DFT results

1. Mg2 O4 Si1 [Cmc2$_1$, orthorhombic]: r2SCAN (remark: signs depend on the cell's orientation) electro-optic coefficient r$_{23}$ 1.81 pm/V, electro-optic coefficient r$_{13}$ 1.11 pm/V, electro-optic coefficient r$_{51}$ 0.40 pm/V, electro-optic coefficient r$_{42}$ 0.26 pm/V, electro-optic coefficient r$_{33}$ -0.12 pm/V
2. Ba1 La2 S4 [I$\bar{4}$2d, tetragonal]: r2SCAN and r2SCAN+rVV10 (remark: signs depend on the cell's orientation) electro-optic coefficient r$_{41}$ -1.16 pm/V, electro-optic coefficient r$_{63}$ -0.06 pm/V
3. C4 Cs1 F9 O3 S1 [P2$_1$, monoclinic]: r2SCAN and r2SCAN+rVV10 (remark: signs depend on the cell's orientation) electro-optic coefficient r$_{52}$ -0.03 pm/V, electro-optic coefficient r$_{22}$ 0.03 pm/V
4. CuZn2GaTe4 [I-42m]: r2SCAN and r2SCAN+rVV10 (remark: signs depend on the cell's orientation) electro-optic coefficient r$_{63}$ -4.47 pm/V, electro-optic coefficient r$_{41}$ -4.37 pm/V
5. ScIn3S6 [R3]: r2SCAN (remark: signs depend on the cell's orientation) electro-optic coefficient r$_{11}$ -0.98 pm/V, electro-optic coefficient r$_{13}$ 0.60 pm/V, electro-optic coefficient r$_{51}$ 0.57 pm/V, electro-optic coefficient r$_{33}$ -0.41 pm/V, electro-optic coefficient r$_{22}$ -0.06 pm/V, electro-optic coefficient r$_{41}$ 0.05 pm/V
6. B1 Ba3 O7 P1 [P6$_3$mc, hexagonal]: r2SCAN (remark: signs depend on the cell's orientation) electro-optic coefficient r$_{13}$ -0.81 pm/V, electro-optic coefficient r$_{33}$ 0.62 pm/V, electro-optic coefficient r$_{51}$ 0.27 pm/V
7. C2 F5 La1 N4 Sr3 [Cm, monoclinic]: r2SCAN (remark: signs depend on the cell's orientation) electro-optic coefficient r$_{31}$ -4.13 pm/V, electro-optic coefficient r$_{42}$ -1.98 pm/V, electro-optic coefficient r$_{62}$ 1.77 pm/V, electro-optic coefficient r$_{51}$ -1.33 pm/V, electro-optic coefficient r$_{23}$ -1.28 pm/V, electro-optic coefficient r$_{21}$ 1.11 pm/V
8. Hg1 Se3 Zn2 [Cc, monoclinic]: r2SCAN and r2SCAN+rVV10 (remark: signs depend on the cell's orientation) electro-optic coefficient r$_{42}$ 3.25 pm/V, electro-optic coefficient r$_{13}$ 3.15 pm/V, electro-optic coefficient r$_{31}$ 1.01 pm/V, electro-optic coefficient r$_{53}$ -0.72 pm/V
9. ordered Cd$_{0.2}$Zn$_{0.8}$Te [P3m1, trigonal]: r2SCAN and r2SCAN+rVV10 (remark: signs depend on the cell's orientation) electro-optic coefficient r$_{33}$ -4.71 pm/V, electro-optic coefficient r$_{13}$ 1.84 pm/V, electro-optic coefficient r$_{51}$ 1.79 pm/V, electro-optic coefficient r$_{22}$ 0.01 pm/V
10. In2 Li2 S6 Si1 [Cc, monoclinic]: r2SCAN (remark: signs depend on the cell's orientation) electro-optic coefficient r$_{11}$ -1.68 pm/V, electro-optic coefficient r$_{53}$ 1.08 pm/V, electro-optic coefficient r$_{31}$ 1.07 pm/V, electro-optic coefficient r$_{33}$ 1.04 pm/V, electro-optic coefficient r$_{51}$ -0.76 pm/V, electro-optic coefficient r$_{42}$ -0.48 pm/V
11. O1 Se3 Te1 [P1, triclinic]: r2SCAN and r2SCAN+rVV10 (remark: signs depend on the cell's orientation) electro-optic coefficient r$_{41}$ -1.00 pm/V, electro-optic coefficient r$_{12}$ 0.99 pm/V, electro-optic coefficient r$_{63}$ -0.49 pm/V, electro-optic coefficient r$_{53}$ -0.48 pm/V, electro-optic coefficient r$_{31}$ -0.36 pm/V, electro-optic coefficient r$_{61}$ 0.01 pm/V
12. KMgBO3 [P213]: r2SCAN (remark: signs depend on the cell's orientation) electro-optic coefficient r$_{41}$ -0.09 pm/V